formula; symmetry; system; method; remark; computed band-gap energy [eV]; measured
CuAl₂Se₃I; Cm; pressurized to 4 GPa; HSE06; -; 2.4; -
zirconium dioxide (ZrO₂); Pbca; -; HISS; -; 6.3; ZrO2 (phase not stated): band gap = 5.8 eV (gate oxide)
lead diselenide (PbSe₂); I4/mcm; -; LAK; -; 0.4; -
Cd₂Zn₄S₅Se; R3m; -; LDA+U; -; 1.5; -
Ti3AlB; Pm-3m; -; r²SCAN; -; 0.0; -
ordered CdS₀.₂₅Te₀.₇₅; R3m; -; HSE06; -; 1.1; -
D03 Fe3Ga; Fm-3m; at 2 GPa; HISS; -; 0.0; -
Zr₂TaRu₆Al₃; Cmmm; -; r²SCAN; -; 0.0; -
Lu₁₀PN; P2/m; -; AM05; -; 0.0; -
NbSbP2O10; P4mm; +1.6% biaxial strain in the (001) plane, other dimensions held; HISS+SOC; -; 3.9; -
RbNaLi₂S₂; P4mm; -; HSE06; -; 3.3; -
Ba2OsInO6; Fm-3m; -; HSEsol; not the ground state; 2.1; -